Calculations on NiCp2 adsorbed on Ir(111), with a quarter layer of O in fcc hollows (2×2) (molecular adsorption, coverage 0.98 nm⁻²) with r²SCAN+rVV10 (remark: partly dissociated, with a bond stretched by over 18%) yield a closest bonding distance of adsorbate Ni to surface Ir of 2.66 angstrom, a closest bonding distance of adsorbate C to surface Ir of 2.15 angstrom, a closest bonding distance of adsorbate Ni to surface O of 1.94 angstrom, a largest change in Ni-C bond length on adsorption of 1.322 angstrom, a largest change in carbon-carbon bond length on adsorption of 0.076 angstrom and a largest change in C-H bond length on adsorption of 0.021 angstrom.